Calculated properties

## gas-phase reaction GeH2(C2H4) → GeH2 + C2H4
r2SCAN-D4//PBE0-D3(BJ) results
remark: not checked against measurements
enthalpy of bond dissociation at 298 K: 103.4 kJ/mol

## the gas-phase reaction Si2H6 → SiH2(SiH3) + H
r2SCAN-D4//PBE0-D3(BJ) results
enthalpy of bond dissociation at 298 K: 354.0 kJ/mol

## gas-phase reaction Y(SMe)3 → Y(SMe)2 + SMe
r2SCAN-D4//PBE0-D3(BJ) results
remark: not checked against measurements
enthalpy of bond dissociation at 298 K: 366.7 kJ/mol

## gas-phase reaction HfCl4(NH3) → HfCl4 + NH3
PBE0-D3(BJ) results
remark: not checked against measurements
enthalpy of bond dissociation at 298 K: 93.2 kJ/mol
reaction entropy at 298 K and 1 bar: 133 J/(mol K)

## gas-phase reaction V(O)Me3 → V(O)Me2 + Me
PBE0-D3(BJ) results
enthalpy of bond dissociation at 298 K: 230.1 kJ/mol
reaction entropy at 298 K and 1 bar: 160 J/(mol K)

## gas-phase reaction MoHF5 → MoF5 + H
ωB97M(2)//PBE0-D3(BJ) results
remark: not checked against measurements
enthalpy of bond dissociation at 298 K: 117.9 kJ/mol

## gas-phase reaction Si(OMe)3(StBu) → Si(OMe)3 + StBu
ωB97M(2)//PBE0-D3(BJ) results
remark: not checked against measurements
enthalpy of bond dissociation at 298 K: 398.8 kJ/mol

## gas-phase reaction BH2(CF3) → BH2 + CF3
CCSD(T)//PBE0-D3(BJ) results
remark: not checked against measurements
enthalpy of bond dissociation at 298 K: 428.9 kJ/mol

## gas-phase reaction SiMe3(OiPr) → SiMe3 + OiPr
ωB97M-V//PBE0-D3(BJ) results
remark: not checked against measurements
enthalpy of bond dissociation at 298 K: 501.7 kJ/mol
ΔG (298 K, 1 bar): 447 kJ/mol
ΔG (500 K, 1 bar): 408 kJ/mol
ΔG (700 K, 1 bar): 369 kJ/mol

## gas-phase reaction AlI → Al + I
r2SCAN-D4//PBE0-D3(BJ) results
remark: not checked against measurements
enthalpy of bond dissociation at 298 K: 352.1 kJ/mol

## gas-phase reaction Hf(MeCp)(NEtMe)3 → Hf(MeCp)(NEtMe)2 + NEtMe
PBE0-D3(BJ) results
remark: not checked against measurements
enthalpy of bond dissociation at 298 K: 357.8 kJ/mol
reaction entropy at 298 K and 1 bar: 219 J/(mol K)

## gas-phase reaction Pt(CO)3(PEt3) → Pt(CO)3 + PEt3
PBE0-D3(BJ) results
remark: not checked against measurements
enthalpy of bond dissociation at 298 K: 133.3 kJ/mol
reaction entropy at 298 K and 1 bar: 178 J/(mol K)

## the gas-phase reaction Zr(NMe2)(OiPr)3 → Zr(NMe2)(OiPr)2 + OiPr
PBE0-D3(BJ) results
remark: not checked against measurements
enthalpy of bond dissociation at 298 K: 461.2 kJ/mol
reaction entropy at 298 K and 1 bar: 192 J/(mol K)

## gas-phase reaction Te(NCO)2 → Te(NCO) + NCO
CCSD(T)//PBE0-D3(BJ) results
remark: not checked against measurements
enthalpy of bond dissociation at 298 K: 244.0 kJ/mol

## gas-phase reaction BiCl → Bi + Cl
ωB97M(2)//PBE0-D3(BJ) results
remark: not checked against measurements; spin-orbit coupling is treated only roughly
enthalpy of bond dissociation at 298 K: 291.0 kJ/mol

## gas-phase reaction WF4(OH)2 → WF4(OH) + OH
PBE0-D3(BJ) results
remark: not checked against measurements
enthalpy of bond dissociation at 298 K: 364.5 kJ/mol
reaction entropy at 298 K and 1 bar: 158 J/(mol K)